Simulation summary

Calculations on a Zn atom (with a share of the trapped electrons; neighbours O at 1.96, 2.10 and 2.13 Å; nearest metal Ga at 2.59 Å; 1.66 Å from the defect) at an O vacancy (charge 0; the missing O was bonded to 2 Ga and 1 Zn; nearest metals Ga at 1.6 Å, Zn at 1.7 Å, Ga at 2.8 Å, Zn at 3.0 Å and Ga at 3.2 Å) in amorphous GaZnO_x (Ga/Zn = 1/1) with r2SCAN ΔSCF (remark: not checked against measurements; a learned potential made the glass) yield a core-level Zn 2p binding-energy shift (relative to its element's mean in the defect-free film) of 0.05 eV.
Calculations on a Zn atom (neighbours O at 1.96, 1.97 and 1.97 Å; H at 1.63 Å; nearest metal Zn at 2.86 Å; 1.63 Å from the defect) at interstitial H (charge -1; as H on metal; nearest metals Zn at 1.6 Å, In at 1.9 Å, Zn at 2.2 Å, Zn at 3.1 Å and In at 3.2 Å) in amorphous InZnO_x (In/Zn = 1/5) with LAK ΔSCF on r2SCAN geometries (remark: not checked against measurements; a learned potential made the glass; usually not the lowest form at this charge; includes a lasting rearrangement of the glass; without the cell's charged background, about 0.2 eV higher per unit of positive charge) yield a core-level Zn 2p binding-energy shift (relative to its element's mean in the defect-free film) of 0.38 eV.